Simulation summary

Formula, System, Method, Remark, Thermodynamic charge transition level ε(+3/+2) above the valence-band maximum of bixbyite In2O3 [eV], Thermodynamic charge transition level ε(+2/-1) above the valence-band maximum of bixbyite In2O3 [eV]
O vacancy–N complex near the amorphous Al2O3/bixbyite In2O3(001) interface, 0.1 Å into the amorphous Al2O3 from interface 1, TASK, one site in one model; includes a wider rearrangement of the stack; the same calculation in HSE06 missed its lab check, 0.75, 1.44